First-principles data

r2SCAN+rVV10//rev-vdW-DF2 predicts that the reaction Rh(EtCp)(chd)* → Rh(cyclo[C(CHCH3)CHCHCHCH])(chd)* + H* on Rh(211) precovered with 7.9 NH per nm² (1.78 nm² cell, chd: 1,3-cyclohexadiene) (remark: the same calculation in rev-vdW-DF2 missed its lab check on clean surfaces' barriers; the slab's lower magnetic state isn't used; it binds differently on the clean surface) has a transition-state destabilisation relative to the clean surface, both energies referenced to the gas (positive = less stable) of 3.72 eV.
optB88-vdW//rev-vdW-DF2 gives the reaction (CH3)2NNH2* → CH3N(CH2)NH2* + H* on Ru(0001) precovered with 1.3 PhEt per nm² (1.59 nm² cell, PhEt: ethylbenzene) (remark: the same calculation in rev-vdW-DF2 missed its lab check on clean surfaces' barriers; the clean surface's cell may differ in width) a transition-state destabilisation relative to the clean surface, both energies referenced to the gas (positive = less stable) of 0.51 eV.
RPBE//rev-vdW-DF2 gives the conversion of surface-bound CH3CH2I to surface-bound C2H5 and one I adatom on Mo(110) with acac preadsorbed at an areal density of 2.3 nm⁻² (1.75 nm² cell, acac: acetylacetonate) (remark: the layer has a lower arrangement that the search missed; the clean surface's cell may differ in width) a transition-state destabilisation relative to the clean surface, both energies referenced to the gas (positive = less stable) of 1.58 eV.
RPBE//rev-vdW-DF2 predicts that the dissociation of adsorbed (CH3)3CNH2 into adsorbed CH3C(CH2)(CH3)NH2 and H on Ir(111) at an EtCp precoverage of 1.9 nm⁻² (supercell area of 1.61 nm²) (remark: the clean surface's cell may differ in width) has a transition-state destabilisation relative to the clean surface, both energies referenced to the gas (positive = less stable) of 0.87 eV.
optB88-vdW//rev-vdW-DF2 predicts that the decomposition of SiH2Cl2* to SiHCl2* + H* over silicon-terminated NbSi2(10-12) with preadsorbed bromine (6.5 atoms/nm²) (supercell area of 1.53 nm²) (remark: the same calculation in rev-vdW-DF2 missed its lab check on clean surfaces' barriers; the surface itself rearranges; the layer rearranges into a higher form than its reference, and a lower one may exist; it binds differently on the clean surface) has a transition-state destabilisation relative to the clean surface, both energies referenced to the gas (positive = less stable) of 1.64 eV.
r2SCAN+rVV10//rev-vdW-DF2 gives the reaction Ti(N(CH3)2)3(Cp)* → Ti(cyclo[CCHCHCHCH])(N(CH3)2)3* + H* on Si-terminated C54-TiSi2(111) precovered with 8.8 Cl per nm² (supercell area of 1.82 nm²) (remark: the same calculation in rev-vdW-DF2 missed its lab check on clean surfaces' barriers; the surface itself rearranges; counts from the reactant's rearranged layer; the top may be too high, as its layer is in a higher form than the reactant's; may include a further rebuilding of the surface; the clean surface was searched harder than the layer; it binds differently on the clean surface) a transition-state destabilisation relative to the clean surface, both energies referenced to the gas (positive = less stable) of 2.39 eV.
rev-vdW-DF2 gives the reaction Ti(N(CH3)2)2Cl2* → Ti(N(CH3)2)Cl2* + N(CH3)2* on Al-terminated Al3Ti(110) precovered with 17.9 Ti per nm² (supercell area of 1.4 nm²) (remark: this method missed its lab check on clean surfaces' barriers; the surface itself rearranges; the program warned about an electronic state) a transition-state destabilisation relative to the clean surface, both energies referenced to the gas (positive = less stable) of -4.10 eV.
optB88-vdW//rev-vdW-DF2 predicts that the reaction SiH3N(CH3)2* → SiH2N(CH3)2* + H* on Si-terminated PtSi(011) (axes b < a < c) precovered with 15.8 Si per nm² (1.58 nm² cell) (remark: the same calculation in rev-vdW-DF2 missed its lab check on clean surfaces' barriers; the surface itself rearranges; the search may have missed a lower arrangement of the layer; it binds differently on the clean surface) has a transition-state destabilisation relative to the clean surface, both energies referenced to the gas (positive = less stable) of 0.61 eV.